When trigonal PbGeSi4 (P3m1) is calculated with PET-OMAD-S (machine-learned potential) (remark: without LO-TO splitting), the highest Γ-point phonon frequency is 449 cm-1.
We ran DFT-HSE06 on orthorhombic Nb2TaC3 (Immm) (remark: without LO-TO splitting) and found that its highest Γ-point phonon frequency is 647 cm-1.